Computed values

compound & symmetry & system & observed & method & result \\
\hline
Zn8S5Se3 & R3m & neutral Se-site vacancy (V_Se) (site 2 of 3), 48 atoms/cell & - & r2SCAN+D4 & calculated largest energy gap near the Fermi level 1.959 eV; calculated ε(lowest unoccupied) − ε(highest occupied) 1.959 eV \\
V3FePt12 & P4/mmm & - & - & MACE-MPA-0 (machine-learned potential) & formation enthalpy -0.39 eV atom⁻¹ \\
K3ScH4F2 & P-1 & - & - & hybrid DFT (HSE06) & volume per atom 18.2 Å³ per atom \\
(10-11)-oriented V7W6 surface & R-3m & t_film = 8.4 Å & - & DFT (r2SCAN) & average nearest-neighbor distance 2.501 Å; film thickness measured between the outermost atomic centers 7.746 Å; minimum atomic pair distance r_min 2.151 Å \\
V3NiPt & Cmcm & - & - & DFT (r2SCAN) & mass per unit volume 10.39 g/cm³; average nearest-neighbor distance 2.574 Å; lattice parameter a 3.643 Å; cell parameter along the b axis 19.61 Å; lattice parameter c 3.639 Å; average distance d_avg from Ni to the 12 nearest atoms 2.630 Å \\
I & P2/c & - & I (Cmce): band gap 1.25 eV & HISS & calculated largest energy gap near the Fermi level 1.594 eV; calculated ε(lowest unoccupied) − ε(highest occupied) 1.594 eV \\
Ba3Pd4Zn4 & I-43m & - & - & r2SCAN+SOC & formation enthalpy -0.51 eV atom⁻¹ \\
YCuOSe & P4/nmm & Ni substituting for Cu, 1 in 8 & undoped YCuOSe (tetragonal, P4/nmm): optical gap 2.58 eV (powder, direct, diffuse reflection) & DFT (LDA) & calculated largest energy gap near the Fermi level 0.710 eV; calculated ε(lowest unoccupied) − ε(highest occupied) 0.000 eV \\